Computed values

Within r2SCAN meta-GGA, rhombohedral Y$_3$C$_2$ in R$\bar{3}$m is found to have a mean density of states in a window of roughly ±0.2 eV centred on E$_F$ of 0.265 states/eV per atom.
Within HSE06 hybrid DFT, orthorhombic Mg$_2$ZnAl in Amm2 is found to have a mean density of states in a window of roughly ±0.2 eV centred on E$_F$ of 0.293 states/eV per atom and a Fermi velocity averaged over the Fermi surface of 11.50 10⁵ m/s.
Within DFT (PBEsol), trigonal PtCu$_3$Al$_6$ in P3m1 is found to have a mean density of states in a window of roughly ±0.2 eV centred on E$_F$ of 0.287 states/eV per atom.
Within PBEsol+SOC, rhombohedral V$_3$CrN$_4$ in R$\bar{3}$m (remark: doubtful) is found to have a mean density of states in a window of roughly ±0.2 eV centred on E$_F$ of 0.755 states/eV per atom and a largest local magnetic moment (spin contribution) of 2.057 μB.
Ti2Cr2C3N in R-3m was studied in r2SCAN+rVV10, where its mean density of states in a window of roughly ±0.2 eV centred on E$_F$ equals 0.437 states/eV per atom.
CaWMnP2 in I-4m2 (+2% axial strain in the [100] direction) was studied in r2SCAN meta-GGA, where its mean density of states in a window of roughly ±0.2 eV centred on E$_F$ equals 0.529 states/eV per atom, its near-E$_F$ spin polarization equals 5.89 % and its largest local magnetic moment (spin contribution) equals 3.202 μB.
Within DFT (PBEsol), orthorhombic Co$_2$Pd$_2$Cu$_3$ in Imm2 (-1% uniaxial deformation along [100]) is found to have a mean density of states in a window of roughly ±0.2 eV centred on E$_F$ of 1.027 states/eV per atom, a near-E$_F$ spin polarization of -70.39 %, a largest local magnetic moment (spin contribution) of 1.826 μB, an energy difference ΔE with respect to the unstrained lattice of 0.810 meV atom⁻¹ and a uniaxial stress (+ tensile, − compressive) of -2.160 GPa.
Within r2SCAN+D3(BJ)-ATM, β-MoB (+1.6% axial strain along [010] at fixed cross-section) (remark: doubtful: the k-mesh, or the interpolation on it, may be too coarse) is found to have a mean density of states in a window of roughly ±0.2 eV centred on E$_F$ of 0.445 states/eV per atom and a Fermi velocity averaged over the Fermi surface of 5.892 10⁵ m/s.